First-principles data

crystal & space group & theory & result \\
\hline
CsRbGeSe2S & C2/m & r2SCAN+rVV10 & nearest neighbours (Ge–S) 2.16 Å; nearest neighbours (Ge–Se) 2.29 Å; nearest neighbours (Rb–S) 3.29 Å; nearest neighbours (Cs–S) 3.50 Å \\
WMoNi6 & Pmm2 & r2SCAN meta-GGA & nearest neighbours (Ni–Ni) 2.47 Å; nearest neighbours (Mo–Ni) 2.49 Å; nearest neighbours (W–Ni) 2.49 Å \\
CuH$_{8}$C$_{10}$O$_{4}$F$_{6}$ & P$\bar{1}$, no. 2 & r2SCAN+rVV10 & nearest neighbours (H–C) 1.08 Å; nearest neighbours (C–O) 1.27 Å; nearest neighbours (C–F) 1.34 Å; nearest neighbours (Cu–O) 1.91 Å \\
Cs$_{2}$Ce$_{2}$PuSe$_{6}$ & C2/m, no. 12 & r2SCAN+rVV10 & nearest neighbours (Pu–Se) 2.90 Å; nearest neighbours (Ce–Se) 2.93 Å; nearest neighbours (Cs–Se) 3.62 Å \\
Cs$_{2}$Tl$_{4}$O$_{7}$ & P$\bar{3}$1m, no. 162 & r2SCAN meta-GGA & nearest neighbours (Tl–O) 2.14 Å; nearest neighbours (Cs–O) 3.19 Å \\
RbU$_{2}$O$_{6}$ & Imma, no. 74 & r2SCAN+U & nearest neighbours (U–O) 2.06 Å; nearest neighbours (Rb–O) 3.13 Å \\
Y$_{2}$AgHg & Fm$\bar{3}$m, no. 225 & r2SCAN meta-GGA & nearest neighbours (Y–Ag) 3.17 Å; nearest neighbours (Y–Hg) 3.17 Å \\
Y2Cr2O7 & I41/a & r2SCAN+U & nearest neighbours (Cr–O) 1.89 Å; nearest neighbours (Y–O) 2.15 Å \\
Ca2YPd2 & P4/mbm & r2SCAN meta-GGA & nearest neighbours (Pd–Pd) 2.79 Å; nearest neighbours (Y–Pd) 2.93 Å; nearest neighbours (Ca–Pd) 3.10 Å \\
Ag$_{2}$Au$_{9}$Al$_{4}$ & P$\bar{3}$m1, no. 164 & r2SCAN meta-GGA & nearest neighbours (Au–Al) 2.58 Å; nearest neighbours (Au–Au) 2.82 Å; nearest neighbours (Ag–Au) 2.88 Å \\
CuAsTe & C2/m, no. 12 & r2SCAN meta-GGA & nearest neighbours (Cu–As) 2.39 Å; nearest neighbours (Cu–Te) 2.56 Å \\
Fe$_{2}$Ta$_{11}$Se$_{8}$ & Pnnm, no. 58 & r2SCAN meta-GGA & nearest neighbours (Fe–Ta) 2.49 Å; nearest neighbours (Ta–Se) 2.54 Å \\